DFT-PBEsol run on RbYCdN2 (Ima2) (remark: doubtful: the gap is so narrow that the bands may be inverted) finished: reciprocal of the direction-averaged inverse hole effective mass = 1.646 m_e
DFT-r2SCAN run on CaO2 (I4/mmm) (remark: doubtful) finished: reciprocal of the direction-averaged inverse hole effective mass = 1.916 m_e
DFT-r2SCAN run on TaInBa₂O₆ (No. 123) (remark: doubtful) finished: reciprocal of the direction-averaged inverse hole effective mass = 0.631 m_e
DFT-PBEsol run on BAlAsSb (No. 160) finished: reciprocal of the direction-averaged inverse hole effective mass = 0.214 m_e
mBJ run on SnTiPb₂O₆ (No. 123) (remark: doubtful) finished: reciprocal of the direction-averaged inverse hole effective mass = 0.634 m_e
DFT-r2SCAN run on ordered AlAs₀.₅Sb₀.₅ (No. 160), biaxially strained by -1.6% in the (0001) plane finished: reciprocal of the direction-averaged inverse hole effective mass = 0.223 m_e
DFT-PBE run on cubic perovskite ZrBaO₃ (remark: doubtful) finished: reciprocal of the direction-averaged inverse hole effective mass = 1.218 m_e
DFT-PBE run on cotunnite (PbCl₂) (No. 62) finished: reciprocal of the direction-averaged inverse hole effective mass = 2.839 m_e
DFT-PBEsol run on Al₂InN₃ (No. 36), uniaxial strain ε = -0.75% along [001] (remark: doubtful) finished: reciprocal of the direction-averaged inverse hole effective mass = 0.694 m_e
SCAN run on YLuO3 (P3m1) finished: reciprocal of the direction-averaged inverse hole effective mass = 0.962 m_e
DFT-PBE run on NbLiO₃ (No. 12), +1.6% [100] uniaxial strain, lateral dimensions fixed finished: reciprocal of the direction-averaged inverse hole effective mass = 1.560 m_e
DFT-PBEsol run on GeSiO4 (Cmmm) finished: reciprocal of the direction-averaged inverse hole effective mass = 1.272 m_e
DFT-PBE run on Li₆SiCrO₈ (No. 6) (remark: doubtful) finished: reciprocal of the direction-averaged inverse hole effective mass = 6.088 m_e
r²SCAN+rVV10 run on CdZnS2 (P-3m1) (remark: doubtful) finished: reciprocal of the direction-averaged inverse hole effective mass = 1.034 m_e
DFT-PBEsol run on AlYSc₂O₆ (No. 187) (remark: doubtful) finished: reciprocal of the direction-averaged inverse hole effective mass = 2.627 m_e
AM05 run on GeSi₆C₇ (No. 160) finished: reciprocal of the direction-averaged inverse hole effective mass = 0.615 m_e
DFT-PBEsol run on ordered Mg₀.₂₅Zn₀.₇₅O (No. 156), biaxially strained by -2.4% in the (0001) plane finished: reciprocal of the direction-averaged inverse hole effective mass = 0.637 m_e, elastic strain energy = 9.640 meV atom⁻¹, average in-plane stress (tensile positive) = -5.362 GPa
PW91 run on ordered Hg₀.₂₅Zn₀.₇₅S (No. 156), biaxially strained by -1.5% in the (0001) plane finished: reciprocal of the direction-averaged inverse hole effective mass = 0.414 m_e
PBE+D3 run on hieratite (K₂SiF₆), uniaxial strain ε = -0.8% along [001] (remark: doubtful) finished: reciprocal of the direction-averaged inverse hole effective mass = 5.517 m_e
DFT-PBE run on ordered Hf₀.₅Zr₀.₅O₂ (No. 12), biaxially strained by +0.5% in the (010) plane finished: reciprocal of the direction-averaged inverse hole effective mass = 0.718 m_e, elastic strain energy = 0.610 meV atom⁻¹, average in-plane stress (tensile positive) = 1.967 GPa
DFT (LDA) run on cubic CsO₄Cl, uniaxial strain ε = +0.5% along [110] (remark: doubtful) finished: reciprocal of the direction-averaged inverse hole effective mass = 2.631 m_e
SCAN run on InLu₂N₃ (No. 71) (remark: doubtful) finished: reciprocal of the direction-averaged inverse hole effective mass = 0.576 m_e
DFT (LDA) run on ordered Ge₀.₂₅Si₀.₇₅ (No. 8), +1% [100] uniaxial strain, lateral dimensions fixed finished: reciprocal of the direction-averaged inverse hole effective mass = 0.180 m_e
DFT-r2SCAN run on AlRbO₂ (No. 227) (remark: doubtful) finished: reciprocal of the direction-averaged inverse hole effective mass = 1.753 m_e